[r2SCAN meta-GGA] Li2PbOs2O7 (space group #139): net spin moment = 0.00 μB/atom
[r2SCAN+rVV10] LaAcCl6 (space group #174): net spin moment = 0.00 μB/atom
[r2SCAN meta-GGA] Mn6OsGe (space group Fm-3m) (remark: the magnetic order is undecided): net spin moment = 0.77 μB/atom
[DFT (PBE)] CeTa4B5 (space group #65): net spin moment = 0.00 μB/atom
[r2SCAN meta-GGA] bismuth telluroiodide (BiTeI) (space group #156): net spin moment = 0.00 μB/atom
[r2SCAN+rVV10] Cs2ZrF6 (space group P-3m1): net spin moment = 0.00 μB/atom
[HSE06 hybrid DFT] Lu2ZnZrO6 (space group R3): net spin moment = 0.00 μB/atom
[r2SCAN meta-GGA] Mn2Fe2Ge (space group #63): net spin moment = 0.00 μB/atom
[DFT (PBE)] cesium tetrachlorocadmate (Cs2CdCl4) (space group #70): net spin moment = 0.00 μB/atom
[r2SCAN+rVV10] SnIBr (space group Pnma): net spin moment = 0.00 μB/atom
[DFT (PBE)] Ti5Nb4Ga (space group #123): net spin moment = 0.00 μB/atom
[r2SCAN meta-GGA] Li3Cr2O5 (space group #5): net spin moment = 0.00 μB/atom
[r2SCAN meta-GGA] LiRuP3 (space group #194): net spin moment = 0.00 μB/atom
[r2SCAN meta-GGA] SrS·2H2O (space group P4mm): net spin moment = 0.00 μB/atom
[r2SCAN+D4] H4SeO3Cl2 (space group #1): net spin moment = 0.00 μB/atom
[r2SCAN+rVV10] zinc germanium phosphide (ZnGeP2) (space group #115): net spin moment = 0.00 μB/atom